Calculated properties

[LDA] InAgTi2(110) in #99, 4.6 Å film: avg. NN distance r_NN = 2.602 angstrom, geometric slab thickness excluding atomic radii = 3.308 angstrom, shortest nearest-neighbor distance = 2.472 angstrom
[GGA-PBEsol] InScN2(110) in #123, 6.8 Å film: avg. NN distance r_NN = 2.224 angstrom, geometric slab thickness excluding atomic radii = 4.615 angstrom, shortest nearest-neighbor distance = 2.170 angstrom
[GGA-PBE] TiVO4 in I-4m2, (100) surface, 3.8 Å film: avg. NN distance r_NN = 1.814 angstrom, geometric slab thickness excluding atomic radii = 2.253 angstrom, shortest nearest-neighbor distance = 1.716 angstrom
[GGA-PBEsol] Ti2HfN3(001) in #71, 13.7 Å film: avg. NN distance r_NN = 2.099 angstrom, geometric slab thickness excluding atomic radii = 12.16 angstrom, shortest nearest-neighbor distance = 2.006 angstrom
[LDA] CdNiPt2(010) in #12, 6.9 Å film: avg. NN distance r_NN = 2.551 angstrom, geometric slab thickness excluding atomic radii = 5.961 angstrom, shortest nearest-neighbor distance = 2.433 angstrom
[r2SCAN+D3(BJ)] hexagonal GaTe in P63/mmc, sheet, 2 layers: avg. NN distance r_NN = 2.547 angstrom, thickness d from the bottommost to the topmost atom = 13.45 angstrom
[GGA-PBE] GaSe in P63/mmc, (11-20) surface, 3.8 Å film: avg. NN distance r_NN = 2.641 angstrom, geometric slab thickness excluding atomic radii = 2.345 angstrom, shortest nearest-neighbor distance = 2.641 angstrom
[GGA-PBEsol] MoW2GeSi5(010) in #8, 4.6 Å film: avg. NN distance r_NN = 2.505 angstrom, geometric slab thickness excluding atomic radii = 3.785 angstrom, shortest nearest-neighbor distance = 2.476 angstrom
[r²SCAN] ferroelectric NbLiO3(11-20) in #161, 7.7 Å film: avg. NN distance r_NN = 1.873 angstrom, geometric slab thickness excluding atomic radii = 7.943 angstrom, shortest nearest-neighbor distance = 1.754 angstrom
[GGA-PBEsol] TaYO4(100) in #4, 5.1 Å film: avg. NN distance r_NN = 1.965 angstrom, geometric slab thickness excluding atomic radii = 4.389 angstrom, shortest nearest-neighbor distance = 1.837 angstrom
[GGA-PBEsol] HfTaCN in R3m, (11-20) surface, 9.5 Å film: avg. NN distance r_NN = 2.144 angstrom, geometric slab thickness excluding atomic radii = 7.967 angstrom, shortest nearest-neighbor distance = 2.078 angstrom
[GGA-PBEsol] B2NP in P3m1, (11-20) surface, 7.2 Å film: avg. NN distance r_NN = 1.623 angstrom, geometric slab thickness excluding atomic radii = 6.519 angstrom, shortest nearest-neighbor distance = 1.442 angstrom
[GGA-PBE] Al5PAs4(100) in #44, 6.0 Å film: avg. NN distance r_NN = 2.425 angstrom, geometric slab thickness excluding atomic radii = 4.527 angstrom, shortest nearest-neighbor distance = 2.339 angstrom
[r²SCAN] Pb2SSe(110) in #123, 9.0 Å film: avg. NN distance r_NN = 2.927 angstrom, geometric slab thickness excluding atomic radii = 6.015 angstrom, shortest nearest-neighbor distance = 2.847 angstrom
[GGA-PBEsol] PtPd3Te4(10-10) in #164, 7.2 Å film: avg. NN distance r_NN = 2.708 angstrom, geometric slab thickness excluding atomic radii = 5.758 angstrom, shortest nearest-neighbor distance = 2.687 angstrom
[GGA-PBEsol] zinc-blende ZnS in F-43m, (110) surface, 13.3 Å film: avg. NN distance r_NN = 2.288 angstrom, geometric slab thickness excluding atomic radii = 11.66 angstrom, shortest nearest-neighbor distance = 2.246 angstrom
[GGA-PBEsol] TiZrO4(100) in #5, 9.7 Å film: avg. NN distance r_NN = 1.886 angstrom, geometric slab thickness excluding atomic radii = 9.160 angstrom, shortest nearest-neighbor distance = 1.784 angstrom
[GGA-PBE] Ge2BiSbTe5(010) in #8, 6.2 Å film: avg. NN distance r_NN = 2.794 angstrom, geometric slab thickness excluding atomic radii = 3.616 angstrom, shortest nearest-neighbor distance = 2.711 angstrom
[GGA-PBEsol] CoCu in P-6m2, (11-20) surface, 4.9 Å film: avg. NN distance r_NN = 2.351 angstrom, geometric slab thickness excluding atomic radii = 3.645 angstrom, shortest nearest-neighbor distance = 2.302 angstrom
[GGA-PBEsol] NiPdGe2(100) in #31, 7.0 Å film: avg. NN distance r_NN = 2.361 angstrom, geometric slab thickness excluding atomic radii = 5.127 angstrom, shortest nearest-neighbor distance = 2.283 angstrom
[GGA-PBE] epsilon-SnAg3(001) in #59, 5.3 Å film: avg. NN distance r_NN = 2.914 angstrom, geometric slab thickness excluding atomic radii = 3.334 angstrom, shortest nearest-neighbor distance = 2.901 angstrom
[GGA-PBE] ZnBaPF(100) in #129, 4.2 Å film: avg. NN distance r_NN = 2.478 angstrom, geometric slab thickness excluding atomic radii = 2.386 angstrom, shortest nearest-neighbor distance = 2.400 angstrom
[GGA-PBEsol] Cu2CoRu(11-20) in #156, 7.7 Å film: avg. NN distance r_NN = 2.424 angstrom, geometric slab thickness excluding atomic radii = 6.361 angstrom, shortest nearest-neighbor distance = 2.351 angstrom
[GGA-PBEsol] CrF2(010) in #14, 6.9 Å film: avg. NN distance r_NN = 1.958 angstrom, geometric slab thickness excluding atomic radii = 6.331 angstrom, shortest nearest-neighbor distance = 1.941 angstrom
[GGA-PBEsol] AlGaPSb(11-20) in #160, 6.2 Å film: avg. NN distance r_NN = 2.431 angstrom, geometric slab thickness excluding atomic radii = 4.926 angstrom, shortest nearest-neighbor distance = 2.330 angstrom
[GGA-PBE] AlNiPtAs(100) in #31, 5.6 Å film: avg. NN distance r_NN = 2.404 angstrom, geometric slab thickness excluding atomic radii = 4.033 angstrom, shortest nearest-neighbor distance = 2.350 angstrom
[GGA-PBEsol] TlCu2Se2(101) in #139, 7.3 Å film: avg. NN distance r_NN = 2.511 angstrom, geometric slab thickness excluding atomic radii = 6.551 angstrom, shortest nearest-neighbor distance = 2.306 angstrom
[r²SCAN] GeSiO4 in C2221, (110) surface, 15.0 Å film: avg. NN distance r_NN = 1.636 angstrom, geometric slab thickness excluding atomic radii = 13.85 angstrom, shortest nearest-neighbor distance = 1.593 angstrom
[GGA-PBEsol] MgSiAs2(11-20) in #156, 6.0 Å film: avg. NN distance r_NN = 2.402 angstrom, geometric slab thickness excluding atomic radii = 4.785 angstrom, shortest nearest-neighbor distance = 2.290 angstrom
[GGA-PBE] PtCu(110) in #123, 5.9 Å film: avg. NN distance r_NN = 2.644 angstrom, geometric slab thickness excluding atomic radii = 3.888 angstrom, shortest nearest-neighbor distance = 2.627 angstrom
[r²SCAN] Ta3CN2(010) in #38, 9.0 Å film: avg. NN distance r_NN = 2.037 angstrom, geometric slab thickness excluding atomic radii = 8.124 angstrom, shortest nearest-neighbor distance = 1.958 angstrom
[r²SCAN] Al3Cu(111) in #221, 9.0 Å film: avg. NN distance r_NN = 2.671 angstrom, geometric slab thickness excluding atomic radii = 6.749 angstrom, shortest nearest-neighbor distance = 2.631 angstrom